Computed values

At the r²SCAN level, a film with its surfaces parallel to the (110) planes of intermetallic ZrCu₂In (about 9 Å thick, with silver in place of the outermost copper) shows a work function of 4.60 eV.

At the HISS+SOC level, a 2D form of UO₂F₂ [R3̄m] (3L) shows a theoretical band gap of 5.96 eV.

According to PBEsol+DMFT, substitutional Lu on the vanadium site (Lu(V)) in L12 VPd₃ (1 of 8 replaced) has a largest lasting moment of a d shell in the paramagnet of 1.744 μB and a largest instantaneous moment of a d shell of 2.441 μB.

According to HSE, ordered In₀.₄Ga₀.₆P₀.₈As₀.₂ [Imm2] has a theoretical widest gap near the Fermi level of 1.687 eV and a theoretical gap between filled and empty levels of 1.687 eV.